First-principles data

When Rb2MnO3 in Cmcm, no. 63 is calculated with HSE06, the calculated direct band gap is 2.83 eV. When LaAuOS in P21 is calculated with r²SCAN, the calculated direct band gap is 2.73 eV and the calculated Eg^SOC is 2.41 eV. We ran HSE06 on RbNaV2O6 in C2/c, no. 15 and found that its calculated direct band gap is 4.87 eV and its calculated Eg^SOC is 4.86 eV. We ran HSE06 on PbCd3(CO3)4 in R32, no. 155 and found that its calculated direct band gap is 5.63 eV, its calculated Eg^SOC is 4.90 eV and its calculated smallest same-k valence-to-conduction gap with SOC is 4.92 eV.